RPBE gives lattice diffusion of Pt in fcc Cu (remark: the same calculation in r2SCAN missed its lab check) an activation energy for diffusion (including any defect formation energy) of 2.05 eV. DFT-PBEsol gives W self-diffusion along the Σ9 (114)[1-10] symmetric tilt grain boundary in bcc W (remark: the same calculation in r2SCAN missed its lab check) a Q ∥ [1-10] (incl. any defect formation) of 2.49 eV, a Q ∥ [22-1] (incl. any defect formation) of 3.17 eV and an activation energy difference relative to bulk diffusion, along the easiest direction of -2.66 eV. DFT-r2SCAN predicts that diffusion of H along the fcc Rh Σ5 (210)[001] symmetric tilt GB (remark: this method missed its lab check) has a Q ∥ [001] (incl. any defect formation) of 0.31 eV, a Q ∥ [1-20] (incl. any defect formation) of 0.39 eV, an activation energy difference relative to bulk diffusion, along the easiest direction of -0.07 eV and a segregation-corrected activation energy difference, Qgb + E_seg − Q_bulk (easiest direction) of -0.53 eV. DFT-r2SCAN predicts that Cr diffusion along the Σ7 (321)[-111] symmetric tilt grain boundary in fcc Au (remark: this method missed its lab check) has a Q ∥ [-111] (incl. any defect formation) of 0.83 eV. DFT-r2SCAN predicts that Al self-diffusion along the Σ19 (331)[1-10] symmetric tilt grain boundary in fcc Al (remark: this method missed its lab check) has a Q ∥ [1-10] (incl. any defect formation) of 0.80 eV. DFT-PBEsol gives O transport along the (11-21)/[1-100] symmetric tilt grain boundary in hexagonal close-packed Ru (remark: the same calculation in r2SCAN missed its lab check) a Q ∥ [1-100] (incl. any defect formation) of 0.95 eV, a Q ∥ [11-2-6] (incl. any defect formation) of 0.95 eV, an activation energy difference relative to bulk diffusion, along the easiest direction of -0.08 eV and a segregation-corrected activation energy difference, Qgb + E_seg − Q_bulk (easiest direction) of -0.72 eV. DFT-r2SCAN gives diffusion of Te along the fcc Ag Σ5 (210)[001] symmetric tilt GB (remark: this method missed its lab check; may depend on the cell's width) a Q ∥ [001] (incl. any defect formation) of 0.66 eV, an activation energy difference relative to bulk diffusion, along the easiest direction of -0.53 eV and a segregation-corrected activation energy difference, Qgb + E_seg − Q_bulk (easiest direction) of -1.15 eV. RPBE gives Mo self-diffusion along the coincidence interface of Mo(110) with Ta-terminated WC-type TaN(0001) (15:14 lattice match, 0.4° rotation, strains of 1.4% and -0.7% in TaN) (remark: the same calculation in r2SCAN missed its lab check; an idealized interface) a Q ∥ [-111] (incl. any defect formation) of 3.88 eV and a Q ∥ [1-12] (incl. any defect formation) of 3.61 eV.